[HSE06 with spin-orbit coupling where it matters, at 300 K] CuIn3Se5 (space group P1): n-type DOS effective mass m_d* at the HSE06 level = 0.13 m0
[HSE06 with spin-orbit coupling where it matters, at 300 K] CdSb₂F₈ (space group C2/m): n-type DOS effective mass m_d* at the HSE06 level = 3.00 m0
[HSE06 with spin-orbit coupling where it matters, at 300 K] Si₂Se (space group Ama2): n-type DOS effective mass m_d* at the HSE06 level = 0.51 m0
[HSE06 with spin-orbit coupling where it matters, at 300 K] BaY₂ZnO₅ (space group Pnma): n-type DOS effective mass m_d* at the HSE06 level = 1.17 m0
[HSE06 with spin-orbit coupling where it matters, at 300 K] Li₄VO₄F (space group P2₁), carriers: both: n-type DOS effective mass m_d* at the HSE06 level = 22.77 m0, hole density-of-states effective mass (HSE06) = 15.59 m0
[HSE06 with spin-orbit coupling where it matters, at 300 K] InAsS₄ (space group I-4): n-type DOS effective mass m_d* at the HSE06 level = 0.82 m0
[HSE06 with spin-orbit coupling where it matters, at 300 K] AuAlSe2 (space group I-42d): n-type DOS effective mass m_d* at the HSE06 level = 0.12 m0
[HSE06 with spin-orbit coupling where it matters, at 300 K] Bi₃B₅O₁₂ (space group Pnma): n-type DOS effective mass m_d* at the HSE06 level = 3.61 m0
[HSE06 with spin-orbit coupling where it matters, at 300 K] FeBrCl (space group P63mc) (remark: without spin-orbit coupling): n-type DOS effective mass m_d* at the HSE06 level = 9.67 m0
[HSE06 with spin-orbit coupling where it matters, at 300 K] BaY₂MgO₅ (space group Pnma), carriers: electrons: n-type DOS effective mass m_d* at the HSE06 level = 1.96 m0
[HSE06 with spin-orbit coupling where it matters, at 300 K] GaGeI (space group Cmcm): n-type DOS effective mass m_d* at the HSE06 level = 0.56 m0
[HSE06 with spin-orbit coupling where it matters, at 300 K] In₂GeTe (space group I-42d): n-type DOS effective mass m_d* at the HSE06 level = 0.02 m0
[HSE06 with spin-orbit coupling where it matters, at 300 K] aluminum antimonide, carriers: electrons: n-type DOS effective mass m_d* at the HSE06 level = 1.36 m0
[HSE06 with spin-orbit coupling where it matters, at 300 K] BaIn₂Te₄ (space group Cccm): n-type DOS effective mass m_d* at the HSE06 level = 0.28 m0
[HSE06 with spin-orbit coupling where it matters, at 300 K] Cu₂ZnSiSe₂S₂ (space group C2): n-type DOS effective mass m_d* at the HSE06 level = 0.20 m0
[HSE06 with spin-orbit coupling where it matters, at 300 K] wurtzite-kesterite Ag₂ZnSiS₄: n-type DOS effective mass m_d* at the HSE06 level = 0.23 m0
[HSE06 with spin-orbit coupling where it matters, at 300 K] Au₂GeO₃ (space group P2₁2₁2₁), carriers: electrons: n-type DOS effective mass m_d* at the HSE06 level = 2.48 m0
[HSE06 with spin-orbit coupling where it matters, at 300 K] TlSnI3 (space group Cmcm): n-type DOS effective mass m_d* at the HSE06 level = 0.39 m0
[HSE06 with spin-orbit coupling where it matters, at 300 K] SrGa₄Se₇ (space group Pc), carriers: electrons: n-type DOS effective mass m_d* at the HSE06 level = 0.20 m0
[HSE06 with spin-orbit coupling where it matters, at 300 K] AgCuZnGeTe₄ (space group I-4): n-type DOS effective mass m_d* at the HSE06 level = 0.18 m0
[HSE06 with spin-orbit coupling where it matters, at 300 K] chalcopyrite BeGeAs₂: n-type DOS effective mass m_d* at the HSE06 level = 0.55 m0
[HSE06 with spin-orbit coupling where it matters, at 300 K] GaAlTe₂ (space group P-6m2): n-type DOS effective mass m_d* at the HSE06 level = 1.03 m0
[HSE06 with spin-orbit coupling where it matters, at 300 K] Ag₂GaBSe₄ (space group I-4): n-type DOS effective mass m_d* at the HSE06 level = 0.15 m0
[HSE06 with spin-orbit coupling where it matters, at 300 K] monoclinic indium germanate: n-type DOS effective mass m_d* at the HSE06 level = 0.28 m0
[HSE06 with spin-orbit coupling where it matters, at 300 K] ZnGaAsS (space group R3m): n-type DOS effective mass m_d* at the HSE06 level = 0.13 m0
[HSE06 with spin-orbit coupling where it matters, at 300 K] BaIn2Sb4 (space group Pnma): n-type DOS effective mass m_d* at the HSE06 level = 0.53 m0
[HSE06 with spin-orbit coupling where it matters, at 300 K] C40 tungsten disilicide: n-type DOS effective mass m_d* at the HSE06 level = 0.84 m0
[HSE06 with spin-orbit coupling where it matters, at 300 K] Ag4Hg3Sn2Se9 (space group P1): n-type DOS effective mass m_d* at the HSE06 level = 0.16 m0
[HSE06 with spin-orbit coupling where it matters, at 300 K] SrZn₂O₃ (space group Cmc2₁): n-type DOS effective mass m_d* at the HSE06 level = 0.33 m0
[HSE06 with spin-orbit coupling where it matters, at 300 K] Bi5Nb3O15 (space group Pnc2): n-type DOS effective mass m_d* at the HSE06 level = 1.23 m0
[HSE06 with spin-orbit coupling where it matters, at 300 K] defect chalcopyrite CdAl₂Te₄, carriers: electrons: n-type DOS effective mass m_d* at the HSE06 level = 0.24 m0
[HSE06 with spin-orbit coupling where it matters, at 300 K] orthorhombic zinc silicon nitride: n-type DOS effective mass m_d* at the HSE06 level = 0.35 m0